Simulation summary

At the r2SCAN meta-GGA level, a neutral germanium-on-silicon antisite defect in ordered IrSi<sub>0.25</sub>Ge<sub>0.75</sub> (R3) (vs. pure elements, 32 atoms/cell) shows a formation enthalpy of 0.76 eV.

At the DFT-LDA level, a neutral vacant scandium site in ordered Sc<sub>0.5</sub>Al<sub>0.5</sub>N (R3m) (vs. pure elements, 28 atoms/cell) (remark: doubtful: it includes the strain energy of another functional's geometry) shows a formation enthalpy of 10.25 eV.

According to DFT (PBEsol), a neutral silicon-on-sulfur antisite defect in MgAg<sub>2</sub>SiS<sub>4</sub> (I-4) (vs. pure elements, 32 atoms/cell) has a formation enthalpy of 3.57 eV.

According to DFT (PBEsol), a neutral C-on-Si antisite (next to 2 C) in Si3C (P-4m2) (under +1.2% of biaxial strain in the (001) plane, 32-atom cell, C-rich) has a formation enthalpy of 2.76 eV.

According to r2SCAN meta-GGA, a neutral titanium-on-cobalt antisite defect in TiNbCo<sub>4</sub> (F-43m) (vs. pure elements, 24 atoms/cell) (remark: doubtful: it includes the strain energy of another functional's geometry) has a formation enthalpy of -0.13 eV.

At the rev-vdW-DF2 level, a neutral Sn vacancy in PbSnSeTe (R3m) (28-atom cell, from the pure elements) shows a formation enthalpy of 1.72 eV.

According to optB86b-vdW, a neutral C vacancy (next to 6 Ti) in ZrTi2C3 (P-3m1) (24-atom cell, from the pure elements) (remark: doubtful: it includes the strain energy of another functional's geometry) has a formation enthalpy of 1.16 eV.

According to r2SCAN meta-GGA, a neutral vacant selenium site (site 2 of 2) in Cd<sub>4</sub>HgSe<sub>2</sub>Te<sub>3</sub> (Imm2) (vs. pure elements, 30 atoms/cell) has a formation enthalpy of 2.87 eV.

At the r²SCAN+D3(BJ)-ATM level, a neutral selenium-on-molybdenum antisite defect in TaMoS<sub>2</sub>Se<sub>2</sub> (P-6m2) (vs. pure elements, 24 atoms/cell) shows a formation enthalpy of 5.21 eV.

At the DFT (PBE) level, a neutral oxygen interstitial in rutile SnO<sub>2</sub> (24-atom host supercell, Sn-rich regime) shows a formation enthalpy of 4.86 eV.

At the WC level, a neutral Na vacancy in NaLiAl2Se4 (C2221) (32-atom cell, from the pure elements) (remark: doubtful: it includes the strain energy of another functional's geometry) shows a formation enthalpy of 2.97 eV.

According to DFT-LDA, a neutral vacant fluorine site in ReO3-type AlF<sub>3</sub> (32-atom host supercell, Al-rich regime) (remark: doubtful: it includes the strain energy of another functional's geometry) has a formation enthalpy of 2.23 eV.